Computed values

InPdAu6 (I4/mmm) was studied in PBEsol (remark: without LO-TO splitting), where its maximum zone-center phonon frequency (no LO-TO splitting) equals 158 cm-1.
Within HSEsol, NbTaSi2C4 (P3m1) (uniaxial strain ∥ [11-20]: -2.4%) (remark: without LO-TO splitting) is found to have a maximum zone-center phonon frequency (no LO-TO splitting) of 761 cm-1.
Within PBEsol, CaAlIn (I4/mmm) (remark: without LO-TO splitting) is found to have a maximum zone-center phonon frequency (no LO-TO splitting) of 237 cm-1.
Within MACE-MPA-0 (machine-learned potential), Ba3Ti2S6 (I4/mmm) (+1% biaxial strain in the (001) plane, other dimensions held) (remark: without LO-TO splitting) is found to have a maximum zone-center phonon frequency (no LO-TO splitting) of 318 cm-1.
Within r2SCAN, Mg3Zn5S5Te3 (P3m1) (remark: without LO-TO splitting) is found to have a maximum zone-center phonon frequency (no LO-TO splitting) of 385 cm-1.
Ag5Cu3 (P4/mmm) (-0.75% uniaxial strain along [110]) was studied in EAM (force field) (remark: without LO-TO splitting), where its maximum zone-center phonon frequency (no LO-TO splitting) equals 235 cm-1.
Within PET-OMat-S (machine-learned potential), Tl3TaS4 (I-43m) (remark: without LO-TO splitting) is found to have a maximum zone-center phonon frequency (no LO-TO splitting) of 411 cm-1.
Within HSEsol, CaCu2SiSe4 (I-42m) (constrained to the CaCu2SiS4 lattice) (remark: without LO-TO splitting) is found to have a maximum zone-center phonon frequency (no LO-TO splitting) of 502 cm-1.
Within PET-OMAD-S (machine-learned potential), half-Heusler MgPtSb (remark: without LO-TO splitting) is found to have a maximum zone-center phonon frequency (no LO-TO splitting) of 239 cm-1.
CsRhS2 (R-3m) was studied in PET-MAD-S 1.6 (machine-learned potential) (remark: without LO-TO splitting), where its maximum zone-center phonon frequency (no LO-TO splitting) equals 316 cm-1.
Within PET-OMat-S (machine-learned potential), Cd2Mg2SeTe3 (Pmm2) (remark: without LO-TO splitting) is found to have a maximum zone-center phonon frequency (no LO-TO splitting) of 262 cm-1.
Within SevenNet-0 (machine-learned potential), SrPt6B2 (P6/mmm) (remark: without LO-TO splitting) is found to have a maximum zone-center phonon frequency (no LO-TO splitting) of 541 cm-1.
Measurements on unstrained MoO3 (Pnma) find a highest zone-centre phonon of 996 cm⁻¹ (298 K, b_u Mo-O stretch, infrared). MoO3-II (uniaxial strain ∥ [001]: +1.5%) was studied in optB88-vdW (remark: without LO-TO splitting), where its maximum zone-center phonon frequency (no LO-TO splitting) equals 996 cm-1.
CdZn3Se2Te2 (Cm) (+1.2% biaxial strain in the (001) plane) was studied in PBEsol (remark: without LO-TO splitting), where its maximum zone-center phonon frequency (no LO-TO splitting) equals 205 cm-1.
Within PET-OMAD-S (machine-learned potential), NiAlGe (F-43m) (at 16 GPa) (remark: without LO-TO splitting) is found to have a maximum zone-center phonon frequency (no LO-TO splitting) of 355 cm-1.
Within PBEsol, Ge3SeTe2 (C2/c) (remark: without LO-TO splitting) is found to have a maximum zone-center phonon frequency (no LO-TO splitting) of 171 cm-1.